| Crystal | Case | Functional | Remark | Result |
|---|---|---|---|---|
| 2H-WSe2 (space group P63/mmc) with Nb replacing 3.12% of the W atoms (5.0×10²⁰ cm⁻³) | neutral dopants periodically arranged in the layered bulk, cell fixed to the undoped r2SCAN+rVV10 one, spin-orbit interaction omitted | TASK on r2SCAN+rVV10 geometries | not checked against measurements | impurity scattering potential for holes (rms matrix element times cell volume) at q = 0.95 Å⁻¹ and 0.27 eV from the valence band edge 36 eV Å³ |
| P-4m2 phase of Si3Ge with gallium substituted for 2.08% of its silicon atoms (7.5×10²⁰ dopants per cm³) | ordered alloy, periodic array of neutral dopants, site beside 2 Si and 2 Ge, at the undoped r2SCAN lattice, site symmetry mm2, no spin-orbit coupling | LAK on r2SCAN geometries | not checked against measurements; another form is close in energy, and other methods may prefer it | impurity scattering potential for holes (rms matrix element times cell volume) at q = 0.57 Å⁻¹ and 0.32 eV from the valence band edge 90 eV Å³ |
| 3C-SiC:B (F-43m, [B] = 1.8×10²¹ cm⁻³, 3.7% of Si sites) | periodic charge-neutral doping, pristine r2SCAN lattice constants, SOC not included | LAK on r2SCAN geometries | not checked against measurements | impurity scattering potential for holes (rms matrix element times cell volume) at q = 0.83 Å⁻¹ and 0.26 eV from the valence band edge 15 eV Å³ |
| F-43m SiGe with [Ga_Si] = 1.5×10²¹ cm⁻³ (6.25% of Si sites) | atomically ordered alloy, neutral dopants on a regular lattice, r2SCAN cell of the dopant-free crystal, SOC off | TASK on r2SCAN geometries | not checked against measurements | impurity scattering potential for holes (rms matrix element times cell volume) at q = 0.80 Å⁻¹ and 0.36 eV from the valence band edge 100 eV Å³ |
| Si (Fd-3m) with Tl on 3.12% of the Si sites (1.5×10²¹ cm⁻³) | periodic array of neutral dopants, at the undoped r2SCAN lattice, no spin-orbit coupling | HSE06 on r2SCAN geometries | not checked against measurements | impurity scattering potential for holes (rms matrix element times cell volume) at q = 0.82 Å⁻¹ and 0.32 eV from the valence band edge 180 eV Å³ |
| germanium (space group Fd-3m) substitutionally doped with aluminum to 8.1×10²⁰ atoms/cm³ (1.85 atomic percent) | periodically doped with neutral impurities, r2SCAN cell parameters from before doping, excluding SOC, CB edge read at the L point | DFT-r2SCAN | not checked against measurements | impurity scattering potential for holes (rms matrix element times cell volume) at q = 0.64 Å⁻¹ and 0.47 eV from the valence band edge 20 eV Å³ |
| Si3Ge (P-4m2) with Ga on 4.17% of the Si sites (1.5×10²¹ cm⁻³) | ordered alloy, periodic array of neutral dopants, site beside 2 Si and 2 Ge, at the undoped r2SCAN lattice, site symmetry mm2, no spin-orbit coupling | TASK on r2SCAN geometries | not checked against measurements; another form is close in energy, and other methods may prefer it | impurity scattering potential for holes (rms matrix element times cell volume) at q = 0.81 Å⁻¹ and 0.34 eV from the valence band edge 110 eV Å³ |
| GaN (P63mc) at a doping level of 2.7×10²¹ cm⁻³ (6.25% substitution of Ga by Be) | periodic charge-neutral doping, pristine r2SCAN lattice constants, SOC not included | DFT-r2SCAN | not checked against measurements | impurity scattering potential for holes (rms matrix element times cell volume) at q = 0.61 Å⁻¹ and 0.17 eV from the valence band edge 20 eV Å³ |
| InAs (F-43m) with Si on 3.12% of the As sites (5.6×10²⁰ cm⁻³) | periodic array of neutral dopants, at the undoped r2SCAN+rVV10 lattice, no spin-orbit coupling | DFT-r2SCAN | not checked against measurements | impurity scattering potential for holes (rms matrix element times cell volume) at q = 0.52 Å⁻¹ and 0.24 eV from the valence band edge 69 eV Å³ |
| 2H-WS2 (space group P63/mmc) with Ta replacing 3.12% of the W atoms (5.7×10²⁰ cm⁻³) | neutral dopants periodically arranged in the layered bulk, cell fixed to the undoped r2SCAN+rVV10 one, spin-orbit interaction omitted | HSE06 on r2SCAN+rVV10 geometries | not checked against measurements | impurity scattering potential for holes (rms matrix element times cell volume) at q = 0.57 Å⁻¹ and 0.52 eV from the valence band edge 120 eV Å³ |
| heavily doped GaAs (F-43m) with 3.12% substitution of Ga by Mg ([Mg] = 6.9×10²⁰ cm⁻³) | periodic charge-neutral doping, pristine r2SCAN lattice constants, SOC not included | LAK on r2SCAN geometries | not checked against measurements | impurity scattering potential for holes (rms matrix element times cell volume) at q = 0.55 Å⁻¹ and 0.27 eV from the valence band edge 41 eV Å³ |
| P-4m2 phase of Si3Ge with aluminum substituted for 6.25% of its germanium atoms (7.5×10²⁰ dopants per cm³) | atomically ordered alloy, neutral dopants on a regular lattice, r2SCAN cell of the dopant-free crystal, SOC off | TASK on r2SCAN geometries | not checked against measurements | impurity scattering potential for holes (rms matrix element times cell volume) at q = 0.57 Å⁻¹ and 0.32 eV from the valence band edge 83 eV Å³ |
| 2H-MoS2 (space group P63/mmc) with Nb replacing 4.17% of the Mo atoms (7.7×10²⁰ cm⁻³) | neutral dopants periodically arranged in the layered bulk, cell fixed to the undoped r2SCAN+rVV10 one, spin-orbit interaction omitted | TASK on r2SCAN+rVV10 geometries | not checked against measurements | impurity scattering potential for holes (rms matrix element times cell volume) at q = 0.66 Å⁻¹ and 0.62 eV from the valence band edge 89 eV Å³ |
| heavily doped SiGe (F-43m) with 3.7% substitution of Si by B ([B] = 8.7×10²⁰ cm⁻³) | atomically ordered alloy, neutral dopants on a regular lattice, r2SCAN cell of the dopant-free crystal, SOC off | TASK on r2SCAN geometries | not checked against measurements | impurity scattering potential for holes (rms matrix element times cell volume) at q = 0.65 Å⁻¹ and 0.43 eV from the valence band edge 17 eV Å³ |
| germanium (space group Fd-3m) substitutionally doped with gallium to 6.8×10²⁰ atoms/cm³ (1.56 atomic percent) | periodically doped with neutral impurities, r2SCAN cell parameters from before doping, excluding SOC, CB edge read at the L point | HSE06 on r2SCAN geometries | not checked against measurements | impurity scattering potential for holes (rms matrix element times cell volume) at q = 0.55 Å⁻¹ and 0.38 eV from the valence band edge 50 eV Å³ |
| InP (F-43m) with Be on 3.12% of the In sites (6.1×10²⁰ cm⁻³) | periodic array of neutral dopants, at the undoped r2SCAN+rVV10 lattice, no spin-orbit coupling | HSE06 on r2SCAN geometries | not checked against measurements | impurity scattering potential for holes (rms matrix element times cell volume) at q = 0.53 Å⁻¹ and 0.23 eV from the valence band edge 35 eV Å³ |
| P-4m2 phase of Si3Ge in which aluminum substitutes for 4.17% of the silicon atoms (1.5×10²¹ dopants per cm³) | ordered alloy, periodic array of neutral dopants, site beside 2 Si and 2 Ge, at the undoped r2SCAN lattice, site symmetry mm2, no spin-orbit coupling | TASK on r2SCAN geometries | not checked against measurements; another form is close in energy, and other methods may prefer it | impurity scattering potential for holes (rms matrix element times cell volume) at q = 0.81 Å⁻¹ and 0.34 eV from the valence band edge 110 eV Å³ |
| 3C-SiC (F-43m) with Al on 1.56% of the C sites (7.6×10²⁰ cm⁻³) | periodic array of neutral dopants, at the undoped r2SCAN lattice, no spin-orbit coupling | LAK on r2SCAN geometries | not checked against measurements | impurity scattering potential for holes (rms matrix element times cell volume) at q = 0.62 Å⁻¹ and 0.14 eV from the valence band edge 24 eV Å³ |
| heavily Be-doped GaN (P6₃mc) at a doping level of 6.1×10²⁰ cm⁻³ (1.39% of Ga replaced) | periodic charge-neutral doping, pristine r2SCAN lattice constants, SOC not included | TASK on r2SCAN geometries | not checked against measurements | impurity scattering potential for holes (rms matrix element times cell volume) at q = 0.40 Å⁻¹ and 0.08 eV from the valence band edge 46 eV Å³ |
| InAs (F-43m) with Be on 3.12% of the In sites (5.6×10²⁰ cm⁻³) | periodic array of neutral dopants, at the undoped r2SCAN+rVV10 lattice, no spin-orbit coupling | DFT-r2SCAN | not checked against measurements | impurity scattering potential for holes (rms matrix element times cell volume) at q = 0.52 Å⁻¹ and 0.24 eV from the valence band edge 37 eV Å³ |
| 3C-SiC:In (F-43m, [In] = 3.0×10²¹ cm⁻³, 6.25% of Si sites) | periodic charge-neutral doping, pristine r2SCAN lattice constants, SOC not included | DFT-r2SCAN | not checked against measurements | impurity scattering potential for holes (rms matrix element times cell volume) at q = 1.02 Å⁻¹ and 0.17 eV from the valence band edge 76 eV Å³ |
| heavily doped GaAs (F-43m) with 3.12% substitution of As by Ge ([Ge] = 6.9×10²⁰ cm⁻³) | periodic charge-neutral doping, pristine r2SCAN lattice constants, SOC not included | LAK on r2SCAN geometries | not checked against measurements | impurity scattering potential for holes (rms matrix element times cell volume) at q = 0.55 Å⁻¹ and 0.27 eV from the valence band edge 83 eV Å³ |
| heavily doped SiGe (F-43m) with 0.926% substitution of Ge by B ([B] = 2.2×10²⁰ cm⁻³) | atomically ordered alloy, neutral dopants on a regular lattice, r2SCAN cell of the dopant-free crystal, SOC off | DFT-r2SCAN | not checked against measurements | impurity scattering potential for holes (rms matrix element times cell volume) at q = 0.38 Å⁻¹ and 0.14 eV from the valence band edge 45 eV Å³ |
| P-4m2 phase of Si3Ge with indium substituted for 0.694% of its silicon atoms (2.5×10²⁰ dopants per cm³) | ordered alloy, periodic array of neutral dopants, site beside 2 Si and 2 Ge, at the undoped r2SCAN lattice, site symmetry mm2, no spin-orbit coupling | LAK on r2SCAN geometries | not checked against measurements; another form is close in energy, and other methods may prefer it | impurity scattering potential for holes (rms matrix element times cell volume) at q = 0.40 Å⁻¹ and 0.08 eV from the valence band edge 330 eV Å³ |
| SiGe (F-43m) with Ga on 0.926% of the Si sites (2.2×10²⁰ cm⁻³) | ordered alloy, periodic array of neutral dopants, at the undoped r2SCAN lattice, no spin-orbit coupling | TASK on r2SCAN geometries | not checked against measurements | impurity scattering potential for holes (rms matrix element times cell volume) at q = 0.38 Å⁻¹ and 0.14 eV from the valence band edge 100 eV Å³ |
| 2H-WSe2 (space group P63/mmc) with Ta replacing 2% of the W atoms (3.2×10²⁰ cm⁻³) | neutral dopants periodically arranged in the layered bulk, cell fixed to the undoped r2SCAN+rVV10 one, spin-orbit interaction omitted | TASK on r2SCAN+rVV10 geometries | not checked against measurements | impurity scattering potential for holes (rms matrix element times cell volume) at q = 1.16 Å⁻¹ and 0.22 eV from the valence band edge 25 eV Å³ |
| heavily Zn-doped GaN (P6₃mc) at a doping level of 6.1×10²⁰ cm⁻³ (1.39% of Ga replaced) | periodic charge-neutral doping, pristine r2SCAN lattice constants, SOC not included | DFT-r2SCAN | not checked against measurements | impurity scattering potential for holes (rms matrix element times cell volume) at q = 0.40 Å⁻¹ and 0.08 eV from the valence band edge 71 eV Å³ |